SrPt2ZnGa2 in No. 164 by r²SCAN -> volume per atom 19.5 Å³ per atom